Simulation summary

At the vdW-DF-cx level, a neutral Ir vacancy in IrSn4 in C2/m (30-atom cell) shows a N(E) within ~0.4 eV of EF of 0.417 states/eV per atom.
At the r2SCAN+rVV10 level, CoPTe in Pbca, No. 61 shows an average volume per atom of 16.7 Å³ per atom.
According to PET-OMAD-S (machine-learned potential), Al₂B₄SbPAs₄ in Cm, No. 8 has a modulus of rigidity (Hill average) of 60.74 GPa, a modulus of elasticity (Hill average) of 151.7 GPa, a Γ-point frequency of the computational cell's topmost phonon branch of 652.4 1/cm, an excess enthalpy over a mechanical mixture of Imm2 AlB₂PAs₂ and Imm2 AlB₂SbAs₂ of 21.37 meV per atom, a Poisson's ratio (Voigt–Reuss–Hill average) of 0.248 and an estimated Vickers hardness (empirical correlation) of 9.171 GPa.
At the DFT (r2SCAN) level, Mo replacing Fe in FeIr₃ in Pm3̄m, No. 221 (1 out of 8) shows an a-axis length of 3.819 Å, a mean distance between the dopant and its 12 nearest neighbours of 2.701 Å and a change in average atomic volume of 0.640 %.
At the SOGGA level, Cl substituting for O (next to 2 Ca and 3 Ti) in CaTi2O4 in Cmcm (1 in 24) (remark: doubtful: it includes the strain energy of another functional's geometry) shows a ΔE_sub of 4.66 eV.
At the hybrid DFT (HSE06) level, the neutral Br self-interstitial in Li₅NBr₂ in Immm, No. 71 (relative to the pure elements, supercell of 40 atoms) (remark: doubtful: it includes the strain energy of another functional's geometry) shows a ΔEf of 0.36 eV.
According to DFT-PBEsol, the (10-10) surface of Sc3CoAl3Sn2 in P-62m (12.0 Å film) has a workfunction of 3.84 eV.
At the hybrid DFT (HSE06) level, the (010) facet of YRh₂Bi₂ in Pmmn, No. 59 (d_slab = 9.5 Å) shows a workfunction of 3.60 eV.
According to DFT-PBEsol, the (100) facet of alpha-cristobalite GeO₂ in P4₁2₁2, No. 92 (d_slab = 12.5 Å) has an ionization potential of 8.16 eV.
According to DFT (r2SCAN), the (110) surface of NiFe in I41/amd (9.9 Å film) has a net magnetization of 1.88 Bohr magnetons per atom.
At the DFT-PBEsol level, CaRuFeP2 in I-4m2 shows an a-axis length of 3.915 Å and a c-axis length of 9.644 Å.
At the MGGAC level, K substituting for Ca in CaGeO3 perovskite in Pnma (25% K) (remark: doubtful: the moment doesn't fit the electron count, so bands are partly filled on this k-mesh) shows a total spin magnetic moment of the cell of 0.736 Bohr magnetons and a maximum local spin moment of 0.105 Bohr magnetons.